Calculated properties

MeOH adsorbed on bare Au(111), coverage 0.86 per nm², intact by vdW-DF2 (remark: the same calculation in r2SCAN+rVV10 missed its lab check; the real surface's reconstruction is left out) → E$_{ads}$ (negative for stable adsorption) -0.32 eV
InMe3 adsorbed on a free monolayer of MoSe2, undissociated, 0.66 molecules/nm² by ωB97M-V//r²SCAN+rVV10 (remark: not checked against measurements) → E$_{ads}$ (negative for stable adsorption) -0.64 eV
adsorbed SiHCl$_{3}$ on a CoSi(100) surface terminated by cobalt and silicon and already carrying 2.6 acetylacetonate ligands per square nanometer, 1.56 nm² cell, acac: acetylacetonate by optB88-vdW//rev-vdW-DF2 (remark: the same calculation in rev-vdW-DF2 missed its lab check on clean surfaces) → adsorption energy (negative values indicate binding) -0.70 eV
CH$_{3}$CCH adsorbed on the Al/Cu-terminated (001) surface of η2-CuAl, indexed with b < c < a by rev-vdW-DF2 (remark: this method missed its lab check) → adsorption energy (negative values indicate binding) -1.94 eV, ΔE$_{f}$ [CH$_{4}$(g)/H$_{2}$(g) reference] 2.89 eV
Ni(CH$_{2}$CHCH$_{2}$)$_{2}$/Si-terminated NiSi$_{2}$(111) with an Cl precoverage of 7.8 nm⁻², supercell area of 1.15 nm² by r²SCAN+rVV10//rev-vdW-DF2 (remark: the same calculation in rev-vdW-DF2 missed its lab check on clean surfaces; it may split as it lands) → adsorption energy (negative values indicate binding) -0.63 eV
Ti(N(CH3)2)2Cl2 adsorbed on Al-terminated Al3Ti(110) precovered with 7.1 CH3 per nm², supercell area of 1.4 nm² by RPBE//rev-vdW-DF2 (remark: the same calculation in rev-vdW-DF2 missed its lab check on clean surfaces; an adsorbed state may be short-lived; the layer has a lower arrangement that the search missed; the layer is metastable) → adsorption energy (negative values indicate binding) 0.20 eV
Si$_{2}$H$_{6}$ coadsorbed with acac on Mo(321) (acac preadsorbed at 1.8 nm⁻²), 1.67 nm² cell, acac: acetylacetonate by optB88-vdW//rev-vdW-DF2 (remark: the same calculation in rev-vdW-DF2 missed its lab check on clean surfaces; an adsorbed state may be short-lived; only a state on top of the layer, and a chemisorbed one may have been missed; it may split as it lands; the layer has a lower arrangement that the search missed) → adsorption energy (negative values indicate binding) -0.53 eV
Co(iPr-dad)2 adsorbed on Si-terminated CoSi2(111) precovered with 0.7 iPr-dad per nm², 1.49 nm² cell, iPr-dad: 1,4-diisopropyl-1,4-diazabutadiene by RPBE//rev-vdW-DF2 (remark: the same calculation in rev-vdW-DF2 missed its lab check on clean surfaces) → adsorption energy (negative values indicate binding) 0.57 eV, adsorption energy relative to that on the clean surface (positive = destabilized) 0.16 eV
Si$_{2}$H$_{6}$ adsorbed on the hydroxylated (0001) surface of wurtzite ZnO with 5.6 bridging OH per nm², undissociated, 0.92 molecules/nm² by r²SCAN+rVV10 (remark: not checked against measurements; the slab has an unscreened polarization field; at best metastable, as a reacted form is lower in r2SCAN+rVV10; a bond of the surface opens) → E$_{ads}$ (negative for stable adsorption) -0.94 eV
atomic I adsorbed on Al-terminated γ-TiAl(110) precovered with 7.3 I per nm², supercell area of 1.37 nm² by rev-vdW-DF2 (remark: this method missed its lab check on clean surfaces; the surface itself rearranges; the layer has a lower arrangement that the search missed; the search may have missed a lower arrangement of the layer; may include a further rebuilding of the surface) → adsorption energy (negative values indicate binding) -2.12 eV
Si$_{2}$H$_{6}$(ads) on Si-terminated t-WSi$_{2}$(112) (Br precoverage = 6.4 nm⁻²), supercell area of 1.24 nm² by r²SCAN+rVV10//rev-vdW-DF2 (remark: the same calculation in rev-vdW-DF2 missed its lab check on clean surfaces; the surface itself rearranges; the layer has a lower arrangement that the search missed) → adsorption energy (negative values indicate binding) -0.35 eV, adsorption energy relative to that on the clean surface (positive = destabilized) 0.03 eV
CH3CH(CH3)OH adsorbed on Rh(111) precovered with 1.9 acac per nm², 1.57 nm² cell, acac: acetylacetonate by rev-vdW-DF2 (remark: this method missed its lab check on clean surfaces) → adsorption energy (negative values indicate binding) -1.10 eV